DFT results

| Crystal | System | Functional | Remark | Solution energy (taking up hexagonal La2O3 and giving off monoclinic ZrO2) [eV per La] |
|---|---|---|---|---|
| polar o-phase (Pca21) ZrO₂ (111) film with 6 layers of metal ions and vacuum on both sides | P along c, +P face capped with 1 OH⁻ and −P face with 1 H⁺, 2 La substituting Zr plus 1 O vacancy per 46 Å² cell, dopants in the top cation layer of the −P face | PBEsol on r2SCAN+rVV10 geometries | not checked against measurements; includes a lasting rearrangement of the host | -0.719 |